First-principles data

r²SCAN run on Y4C2SbP (P-6m2), lattice parameters set to Sc4C2SbP values finished: mean distance to the nearest neighbour = 2.478 Å, mean distance from the Y site to its 3 nearest neighbours = 2.368 Å
rVV10 run on Ba2Zn3Ag (R-3m) finished: calculated band gap = 0.00 eV
HLE17 run on Ga3AlAsSb3 (Pmm2) (remark: doubtful: the gap is so narrow that the bands may be inverted) finished: electron effective mass = 0.03 electron masses
PBEsol run on CsKAsH (P3m1) (remark: doubtful) finished: static dielectric constant = 13.2